Computed values

Within r2SCAN+rVV10, the reaction MoCl5 → MoCl4* + Cl* at a full inhibitor layer of trimethoxy(propyl)silane (bound by Si(nPr)(OMe)3 → SiC6H15O3* + ½ H2; 1.8 per nm²), less one molecule per cell, on bare Pt(111) surface (slab cell with a surface area of 1.67 nm²) is found to have a reacting Mo-Cl distance at the transition state of 3.39 Å, a reacting Mo-Pt distance at the transition state of 2.46 Å and a reacting Cl-Pt distance at the transition state of 2.33 Å.
perovskite SrTiO₃:Zr (1 Zr_Ti per 4 f.u.) (P1 film, (111) orientation, epitaxially clamped to SrRuO₃) was studied in r2SCAN+rVV10 (remark: not checked against measurements; for one orientation of the dopants), where its effective number of nearest neighbors around Zr equals 6, its max. Zr displacement from ideal site equals 0.02 Å, its average length of the bonds to titanium equals 1.947 Å, its minimum bond length around Ti equals 1.862 Å, its effective number of nearest neighbors around Ti equals 5.8 and its max. Ti displacement from ideal site equals 0.11 Å.
Within rev-vdW-DF2//r2SCAN+rVV10, the reaction F* + RuO4 → RuO4F* (bound by one of its O in the place of that F) on amorphous Al₂O₃ slab terminated by 7.2 F per nm² (slab cell with a surface area of 1.11 nm²) (remark: not checked against measurements; one patch of a glass that a learned potential made; the slab has a lower form) is found to have a ΔE_rxn (separated reactants → adsorbed products) of 0.01 eV.
the gas-phase reaction InMe2(iPr) → InMe2 + iPr was studied in a collision-limit estimate on r2SCAN-D4//PBE0-D3(BJ) (remark: not checked against measurements), where its upper limit of log10 k∞ (k∞ in s⁻¹) at 200 °C equals -2.3, its upper limit of log10 k∞ (k∞ in s⁻¹) at 300 °C equals 1.4 and its upper limit of log10 k∞ (k∞ in s⁻¹) at 400 °C equals 4.0.
Within r2SCAN+rVV10, HfF₄ adsorbed on the bare (110) facet of Mo (coverage 0.89 × 10¹⁴ cm⁻², molecular state) is found to have a shortest interfacial Hf-Mo bond, adsorbate Hf to substrate Mo of 2.80 Å, a shortest interfacial F-Mo bond, adsorbate F to substrate Mo of 2.17 Å and a largest Δr(Hf–F) upon adsorption of 0.157 Å.
Bi single atom + 2 V_Se2 (adjacent columns) in free-standing 1H-WSe₂ monolayer was studied in HSE06+rVV10 on r2SCAN+rVV10 geometries (remark: the same calculation in r2SCAN+rVV10 missed its lab check), where its binding strength at the deepest site, measured from the isolated atom (positive if bound) equals 3.34 eV, its transition-state energy relative to the isolated atom, for passage through the sheet equals -1.44 eV, its most favorable site energy, adatom on the perfect sheet as reference equals -3.00 eV and its ETS for penetration vs. adatom on the pristine sheet equals -1.10 eV.
The reaction C4H9S* + H2 → BuSH + H* at a full inhibitor layer of butanethiol (bound by BuSH → C4H9S* + ½ H2; 5.7 per nm²) on bare Ru(0001) surface (slab cell with a surface area of 1.57 nm²) was studied in RPBE//r2SCAN+rVV10 (remark: r2SCAN+rVV10 missed its lab check on layers' densities and losses; a higher saddle may lie on the way; a lower path may exist; the saddle may be that of another motion), where its ETS relative to the separated reactants equals 1.06 eV and its largest local barrier along the path, from an on-path minimum equals 1.21 eV.
Within CCSD(T)//ωB97X-D3(BJ), gas-phase GeF₂(NH₂) fragmentation yielding GeF₂ and NH₂ (remark: not checked against measurements) is found to have a bond cleavage energy at 0 K of 1.35 eV.